DFT results

When Mo3AlGa2Sb3 (molybdenum aluminum gallium antimonide) (#42) (-1.6% biaxial strain in the (100) plane) is calculated with r2SCAN, the lowest optical phonon at the zone centre (negative if imaginary) is 108.7 cm⁻¹.
We ran rVV10 on Kr (krypton) (#194) (at 2 GPa) and found that its lowest optical phonon at the zone centre (negative if imaginary) is 42.96 cm⁻¹.
We ran PET-OMat-S (machine-learned potential) on the Mn-Pd compound MnPd5 (#189) (+6.75% shear strain between [1-100] and [11-20]) (remark: not the ground state) and found that its lowest optical phonon at the zone centre (negative if imaginary) is 82.27 cm⁻¹.
When Rb2LiAlF6 (rubidium lithium aluminum fluoride) (#225) is calculated with r2SCAN, the lowest optical phonon at the zone centre (negative if imaginary) is 116.8 cm⁻¹, the mean electronic relative permittivity is 2.109, the long-wavelength refractive index (mean over directions) is 1.452 and the birefringence (extraordinary less ordinary index) is 0.000.
We ran PET-OMat-S (machine-learned potential) on CuS (copper(II) sulphide) (#186) (+2.4% biaxial strain in the (0001) plane) and found that its lowest optical phonon at the zone centre (negative if imaginary) is 19.10 cm⁻¹.
We ran HSE06 on TiNb2Si2C5 (P3m1) and found that its lowest optical phonon at the zone centre (negative if imaginary) is 58.33 cm⁻¹.
When LaTi2SnC (lanthanum titanium tin carbide) (#123) is calculated with r2SCAN, the lowest optical phonon at the zone centre (negative if imaginary) is -76.82 cm⁻¹.
When Na2CuAs (sodium copper arsenide) (#63) (-1% uniaxial strain along [001]) is calculated with HSE06, the lowest optical phonon at the zone centre (negative if imaginary) is 92.41 cm⁻¹.
We ran rVV10 on MgGeZn2O4 (Pmm2) (on the lattice of MgSnZn2O4) and found that its lowest optical phonon at the zone centre (negative if imaginary) is 82.49 cm⁻¹.
We ran PBEsol on LiSrAs (lithium strontium arsenide) (#187) (on the lattice of LiBaAs) and found that its lowest optical phonon at the zone centre (negative if imaginary) is 58.88 cm⁻¹.
We ran PBEsol on GaAl2B2Sb5 (#160) and found that its lowest optical phonon at the zone centre (negative if imaginary) is 35.93 cm⁻¹.
When ordered Cs0.25Rb0.5K0.25H (#123) (-3% biaxial strain in the (001) plane) is calculated with N12, the lowest optical phonon at the zone centre (negative if imaginary) is 28.20 cm⁻¹.
When ordered Mg0.5Hg0.25Zn0.25Te (#25) is calculated with PBEsol, the lowest optical phonon at the zone centre (negative if imaginary) is 25.11 cm⁻¹.
We ran LDA on InAl2PAs2 (#119) and found that its lowest optical phonon at the zone centre (negative if imaginary) is 64.20 cm⁻¹.
We ran HSE06 on Li4Pd4Ge (lithium palladium germanide) (#139) and found that its lowest optical phonon at the zone centre (negative if imaginary) is 85.96 cm⁻¹.
When Ba2IrO4 (barium iridium oxide) (#139) (-1.5% uniaxial strain along [110], other dimensions held) is calculated with PBEsol, the lowest optical phonon at the zone centre (negative if imaginary) is 94.71 cm⁻¹.
When ordered Hg0.5Zn0.5S (#122) (at 4.5 GPa) is calculated with MACE-MPA-0 (machine-learned potential), the lowest optical phonon at the zone centre (negative if imaginary) is 34.08 cm⁻¹.
We ran GFN1-xTB (tight binding) on wurtzite boron monophosphide (+1.5% biaxial strain in the (11-20) plane) and found that its lowest optical phonon at the zone centre (negative if imaginary) is 194.8 cm⁻¹.
When ordered MgNi2As0.5P1.5 (#38) (+3.6% shear strain between [100] and [001]) is calculated with MACE-MPA-0 (machine-learned potential), the lowest optical phonon at the zone centre (negative if imaginary) is 38.13 cm⁻¹.
We ran PBEsol on ordered In0.75Al0.25P0.5As0.5 (#156) and found that its lowest optical phonon at the zone centre (negative if imaginary) is 36.11 cm⁻¹.
We ran r2SCAN+D3(BJ) on CoZnI3Br (#1) and found that its lowest optical phonon at the zone centre (negative if imaginary) is 43.39 cm⁻¹.
We ran PET-OMat-S (machine-learned potential) on ordered Ga0.5Al0.5BSb2 (#25) (+3% biaxial strain in the (001) plane) and found that its lowest optical phonon at the zone centre (negative if imaginary) is 65.54 cm⁻¹.
When Cd6S5Te (#8) is calculated with Stillinger-Weber (force field), the lowest optical phonon at the zone centre (negative if imaginary) is 64.63 cm⁻¹.
We ran LDA on the Pt-Pd-In compound PtPd2In (#123) and found that its lowest optical phonon at the zone centre (negative if imaginary) is 114.2 cm⁻¹.